Simulation summary

RPBE run on Ru (ruthenium), substitutional W (remark: the same calculation in PBEsol missed its lab check) finished: lowest eigenvalue of the elastic dipole tensor (positive for lattice expansion) = 4.0 eV, intermediate eigenvalue of the elastic dipole tensor (positive for lattice expansion) = 4.0 eV, largest eigenvalue of the defect force-dipole tensor (positive when the defect expands the lattice) = 5.0 eV
transition-state theory on optB88-vdW//r2SCAN+rVV10 run on bare WC(0001), ending in W, H2 adsorbed, supercell area of 0.88 nm² (remark: not checked against measurements) finished: Arrhenius Ea for molecular desorption at 250 °C = 0.32 eV, log10(k_des/s⁻¹) for molecular desorption at 150 °C = 10.7, log10(k_des/s⁻¹) for molecular desorption at 250 °C = 11.4, log10(k_des/s⁻¹) for molecular desorption at 350 °C = 11.9, log10(k_des/s⁻¹) for molecular desorption at 450 °C = 12.3
TASK run on H_i near the Al₂O₃/GaN(0001) interface, a-Al₂O₃ on N-face GaN(000-1), interface 2, 4.6 Å into the a-Al₂O₃, 1 O neighbours for q = +1, 1 Al for q = -1 (remark: one site in one model; its depth differs with its charge; the same calculation in HSE06 missed its lab check) finished: E(+1/-1) − EV, with EV of GaN = 2.20 eV
HSE06 on r2SCAN geometries run on amorphous GaZnO_x (Ga/Zn = 2/1), O atom (bonded to 2 Ga and 1 Zn at 1.80 to 1.98 Å), sample 1, generated by quenching, no defect introduced (remark: such values missed their lab check; a learned potential made the glass; the sign means little, as η is near 1) finished: ¹⁷O quadrupole coupling C_Q (eQV_zz/h) = 4.99 MHz
harmonic transition-state theory on RPBE//rev-vdW-DF2 run on H loss from adsorbed MoO(NH₃)Cl₂ to give MoO(NH₂)Cl₂* and H* on β-Mo₂N(001) with Mo/N termination finished: log10 k_fwd (s⁻¹) at 200 °C = 3.0, log10 k_fwd (s⁻¹) at 300 °C = 4.5, log10 k_fwd (s⁻¹) at 400 °C = 5.6, log10 of the reverse reaction rate per site in s⁻¹ at unit coverages and 300 °C = -2.3
RPBE//rev-vdW-DF2 run on reaction WF₆* + B* → WF₅* + BF* on the W(110) surface (remark: an adsorbed state has a lower form, perhaps behind a barrier; DFT didn't follow the whole path) finished: activation barrier from reactants adsorbed at infinite separation = 0.73 eV
scalar-relativistic PBE0 run on single gas-phase pair of neutral Li and Tc atoms, lowest electronic state found, head-on collision, vs. center-of-mass energy (remark: not checked against measurements) finished: minimum internuclear distance at a collision energy of 1 eV = 1.720 angstrom, minimum internuclear distance at a collision energy of 3 eV = 1.478 angstrom, minimum internuclear distance at a collision energy of 10 eV = 1.188 angstrom, minimum internuclear distance at a collision energy of 30 eV = 0.955 angstrom, minimum internuclear distance at a collision energy of 100 eV = 0.705 angstrom, minimum internuclear distance at a collision energy of 300 eV = 0.4993 angstrom
ωB97M-V//PBE0-D3(BJ) run on gas-phase reaction GeH3(OtBu) → GeH2(OtBu) + H finished: ΔH_diss(298 K) of the bond = 341.8 kJ/mol, reaction Gibbs energy, ΔrG, at T = 298 K and p = 1 bar = 306 kJ/mol, reaction Gibbs energy, ΔrG, at T = 500 K and p = 1 bar = 282 kJ/mol, reaction Gibbs energy, ΔrG, at T = 700 K and p = 1 bar = 256 kJ/mol
PBEsol ΔSCF on r2SCAN+rVV10 geometries run on SiO₂(101) (α-cristobalite, single SiOH: 4.9 nm⁻²), O atom (in Cl3H2HfO3Sn; bonded to H, Sn and Hf) of the adsorbed product of the step Sn-O-H* + HfCl4 → Sn-O-HfCl3* + HCl (earlier: SnCl4 binds at O-H and loses Cl as HCl, then H2O replaces the grafted group's Cl with OH, releasing HCl (three times)), surface concentration Γ = 0.61 nm⁻² (remark: its lab check passed, but had no case like this; the product may have lower forms) finished: O 1s XPS binding energy referred to the vacuum level of the surface before adsorption and calibrated to a single measured peak = 538.51 eV, O 1s CLS relative to the substrate component = 0.56 eV
r2SCAN on HSE06 geometries run on zincblende Si₀.₅Ge₀.₅ (F-43m), Cu interstitial, an ordered alloy, charge 0, spin 1/2, about Td symmetry, nucleus: Ge with 4 Si at 2.40 to 2.43 Å and 1 Cu at 2.80 Å, 2.8 Å from the atom with the most spin, mean of 6 alike (remark: probably depends on the cell's size) finished: Voronoi spin population of the atom = 0.008 electrons
LAK on r2SCAN geometries run on amorphous In-Ga oxide (In:Ga = 1:5), In atom (neighbours O at 2.06, 2.08, 2.09, 2.12 and 2.17 Å; nearest metal Ga at 3.13 Å; 4.52 Å from the defect) at an O vacancy (charge +1; the missing O was bonded to 3 Ga; nearest metals Ga at 1.7 Å, Ga at 2.7 Å, Ga at 2.7 Å, Ga at 3.2 Å and Ga at 3.3 Å) (remark: a learned potential made the glass; this form is never the stable one in HSE06) finished: local s spin magnetization inside the PAW sphere = 0.007 electrons, l = 1 projected spin population in the atom's PAW augmentation sphere = 0.004 electrons, net spin of d character in the atom's projector augmented-wave sphere = 0.001 electrons
r2SCAN + transition-state theory with a kT/h prefactor run on an N vacancy near the interface of Si3N4 on Si(001), 3.7 Å into the amorphous Si3N4 from interface 1, total charge +1, reaction: the N vacancy + H2 → 2 H on its cations (remark: one path at one site in one model; a route with other bond changes is lower; not checked against measurements) finished: log10(kf/s⁻¹) with zero-point energy correction at 125 °C = -10.8, log10(kf/s⁻¹) with zero-point energy correction at 400 °C = -0.9, log10(k_rev/s⁻¹) with zero-point energy correction at 125 °C = -19.8, log10(k_rev/s⁻¹) with zero-point energy correction at 400 °C = -6.2